We ran GGA-PBE on SnAl2 in Immm (+0.8% biaxial strain in the (010) plane) (remark: doubtful) and found that its E(ε) − E(0) is 0.983 meV per atom.

We ran PET-OMat-S (machine-learned potential) on Pb3Si5 in Pmm2 (+2% biaxial strain in the (001) plane) and found that its E(ε) − E(0) is 2.948 meV per atom and its mean in-plane stress (negative in compression) is 0.883 GPa.

When SiO2 in P6522 (+0.75% uniaxial strain along [0001]) is calculated with GGA-PBE, the E(ε) − E(0) is 0.280 meV per atom and the axial stress under uniaxial loading (tensile positive) is 0.657 GPa.

When Co$_2$SSb$_2$O in Pm, No. 6 ((010) biaxial strain, ε = +0.75%) is calculated with PET-OMAD-S (machine-learned potential), the E(ε) − E(0) is 0.944 meV per atom and the mean in-plane stress (negative in compression) is 1.372 GPa.

When zinc-blende CdS in F-43m (-1.5% uniaxial strain along [001]) is calculated with Stillinger-Weber (force field), the E(ε) − E(0) is 1.556 meV per atom and the axial stress under uniaxial loading (tensile positive) is -1.332 GPa.

When orthorhombic GeS in Pnma, No. 62 (+1% [010] uniaxial strain) is calculated with rev-vdW-DF2, the E(ε) − E(0) is 0.214 meV per atom and the axial stress under uniaxial loading (tensile positive) is 0.543 GPa.

When Cd3HgTe4 in P-43m (-1% biaxial strain in the (001) plane) is calculated with Stillinger-Weber (force field), the E(ε) − E(0) is 1.275 meV per atom and the mean in-plane stress (negative in compression) is -0.608 GPa.

When YInAl$_2$O$_6$ in R32, No. 155 ((0001) biaxial strain, ε = -1%) is calculated with PET-OMAD-S+D3(BJ) (machine-learned potential), the E(ε) − E(0) is 3.088 meV per atom and the mean in-plane stress (negative in compression) is -5.109 GPa.